DFT results

r2SCAN+rVV10 gives the reaction Si-H* + PH3 → Si-PH2* + H2 on 2×1-reconstructed Si(100) with both atoms of each dimer terminated by one H apiece (1.18 nm² cell) (remark: not checked against measurements) a reaction energy from the separated reactants to the adsorbed products of -0.30 eV, an E(separated products) − E(separated reactants) of -0.27 eV and a desorption energy E_des of the gas-phase product of 0.03 eV.

rev-vdW-DF2 gives the reaction MoCpN(CO)* → MoN(CO)* + (Cp)* on Mo(110) (remark: this method puts whole depositions too far uphill) a reaction energy E_rxn, non-interacting separate adsorbates of 0.40 eV.

RPBE//rev-vdW-DF2 predicts that AlH3* + CuI* -> AlH3I* + Cu* on Al-terminated θ-CuAl2 (001) (remark: this method puts whole depositions too far uphill; the surface itself rearranges) has a reaction energy E_rxn, non-interacting separate adsorbates of 0.23 eV.

optB88-vdW//r2SCAN+rVV10 predicts that the reaction Ge2H6 → GeH2(GeH3)* + H* on Si0.5Ge0.5(100)-(2×1) slab with one Cl adsorbed on each atom of the surface dimers (1.22 nm² cell) (remark: not checked against measurements; one random arrangement of the alloy) has a reaction energy from the separated reactants to the adsorbed products of 0.10 eV.

r2SCAN+rVV10 gives the reaction Si-O + H2O → Si-OH + H-O of one molecule with one Si-O bond in amorphous SiO2 (at one 1.62 Å bond picked as typical, with the attacked Si bonded to 4 O, and the leaving O to 2 Si at an angle of 128° to the bond) (remark: this method missed its lab check on reaction energies; a learned potential made the glass) a ΔEr with respect to the isolated gas molecule and the empty glass host (exothermic if < 0) of 0.52 eV.

RPBE//r2SCAN+rVV10 predicts that the reaction SiHCl(g) → SiHCl* (addition to dangling bonds; one Si atom bonds to the bare site) at a bare C atom on 4H-SiC(000-1) that is otherwise covered with H (a neighbouring C bears H, 0.98 nm² cell) (remark: not checked against measurements) has a reaction energy ΔE, separated reactants → product of -2.20 eV.

optB88-vdW//rev-vdW-DF2 gives the surface step CHCHCHCC* + O* → CCHCHCC* + OH* on the (10-11) face of ruthenium (remark: not checked against measurements) a reaction energy E_rxn, non-interacting separate adsorbates of 0.33 eV.

r2SCAN+rVV10//rev-vdW-DF2 predicts that the surface reaction TiBr4* + AlI2* → AlBrI2* + TiBr3* on the Al-terminated γ-TiAl(110) surface (remark: this method puts whole depositions too far uphill; the energy of spin polarization is rev-vdW-DF2's; the slab's lower magnetic state isn't used) has a reaction energy E_rxn, non-interacting separate adsorbates of 0.30 eV.

RPBE//rev-vdW-DF2 predicts that SiCl2CH3* → CH3* + SiCl2* on Si-terminated PtSi(011) (lattice parameters b < a < c) (remark: not checked against measurements) has a reaction energy E_rxn, non-interacting separate adsorbates of -0.07 eV.

rev-vdW-DF2 gives the reaction Hacac* → acac* + H* on Rh(211) (Hacac: acetylacetone (enol), acac: acetylacetonate) (remark: not checked against measurements) a reaction energy E_rxn, non-interacting separate adsorbates of -0.25 eV.

RPBE//rev-vdW-DF2 gives the reaction SiCl* → Cl* + Si* on Si-terminated tetragonal MoSi2(112) precovered with 4.8 Si per nm² (1.24 nm² cell) (remark: not checked against measurements; an adsorbed state may be short-lived) a reaction energy E_rxn, non-interacting separate adsorbates of -0.06 eV.

rev-vdW-DF2 gives loss of one H atom from adsorbed SiHBr to the surface, forming SiBr* and H*, on Si-terminated Mo3Si(110) (remark: not checked against measurements) a reaction energy E_rxn, non-interacting separate adsorbates of 0.20 eV.

RPBE//rev-vdW-DF2 gives the reaction Ir(CH2CHCHCH2)(Cp)* + O* → Ir(CH2CHCCH2)(Cp)* + OH* on Ir(111) (remark: this method puts whole depositions too far uphill) a reaction energy E_rxn, non-interacting separate adsorbates of -2.01 eV.

r2SCAN+rVV10//rev-vdW-DF2 predicts that CH3CH(CH3)NCHCHNC(CH)CH3* → CH3C(CH)NCHCHNC(CH3)CH3* + H* on Al/Ni-terminated NiAl(110) (remark: not checked against measurements) has a reaction energy E_rxn, non-interacting separate adsorbates of 0.35 eV.

RPBE//rev-vdW-DF2 gives the reaction Ti(cyclo[CCHCHCHCH])* → Ti* + cyclo[CCHCHCHCH]* on Si-terminated C49-TiSi2(021) (axes a < c < b) (remark: this method puts whole depositions too far uphill) a reaction energy E_rxn, non-interacting separate adsorbates of 1.65 eV.

optB88-vdW//rev-vdW-DF2 gives the elementary step cyclo[CH2CH2CHCHCH]* → CpH* + H* over Cu(111) (remark: not checked against measurements) a reaction energy E_rxn, non-interacting separate adsorbates of 0.16 eV.

optB88-vdW//rev-vdW-DF2 gives CH3CH2O* dissociation to CH3CHO* + H* at the (110) surface of tungsten (remark: not checked against measurements) a reaction energy E_rxn, non-interacting separate adsorbates of -0.16 eV.

RPBE//rev-vdW-DF2 predicts that the reaction Al(C2H5)2F* → Al(C2H5)F* + C2H5* on Al/Ir-terminated IrAl(110) (remark: this method puts whole depositions too far uphill) has a reaction energy E_rxn, non-interacting separate adsorbates of -0.43 eV.

rev-vdW-DF2 gives the decomposition of adsorbed Ta(NH2)Cl to adsorbed Ta(NH2) and adsorbed Cl on the nitrogen-terminated (10-11) face of ε-TaN (remark: this method puts whole depositions too far uphill) a reaction energy E_rxn, non-interacting separate adsorbates of 0.23 eV.

rev-vdW-DF2//r2SCAN+rVV10 predicts that the reaction O-H* + Hf(NMe2)4 → O-Hf(NMe2)3* + HNMe2 (Hf(NMe2)4 = tetrakis(dimethylamido)hafnium) at a full inhibitor layer of benzenethiol (bound by PhSH + OH* → C6H5S* + H2O; 4.2 per nm²) on amorphous HfO2 with 6.7 OH per nm² (1.19 nm² cell) (remark: not checked against measurements; a surface atom is drawn up, over an unknown barrier; one patch of a glass that a learned potential made; other bonds change too) has an E(separated products) − E(separated reactants) of 0.93 eV.

rev-vdW-DF2 predicts that the forward step Co(CH3CH(CH2)NC(CH3)NCH(CH3)CH3)* → Co* + CH3CH(CH2)NC(CH3)NCH(CH3)CH3* on the mixed Co/Si-terminated CoSi(100) surface (remark: this method puts whole depositions too far uphill) has a reaction energy E_rxn, non-interacting separate adsorbates of 0.37 eV.

HSE06-D3(BJ)//r2SCAN+rVV10 gives the etch step *OH + *OH → *O + H2O(g) (H2O forming from OH and a neighbouring OH; once the site has reacted with 2 HBr) on bare monoclinic ZrO2(-111) (1.33 nm² cell) (remark: not checked against measurements; the initial surface may have a lower form) a reaction energy to the separated products of 2.64 eV and a reaction energy excluding product desorption of 0.95 eV.

optB88-vdW//rev-vdW-DF2 gives the reaction Ru(Me-amd)* → Ru(CH3NC(CH3)NCH2)* + H* on Al-terminated RuAl(100) (Me-amd: N,N'-dimethylacetamidinate) (remark: this method puts whole depositions too far uphill) a reaction energy E_rxn, non-interacting separate adsorbates of -0.56 eV.

optB88-vdW//rev-vdW-DF2 gives the Ti(NH2)F* fragmentation step giving TiF* + NH2* on a TiN(100) slab with an N/Ti mixed termination (remark: this method puts whole depositions too far uphill) a reaction energy E_rxn, non-interacting separate adsorbates of 1.91 eV.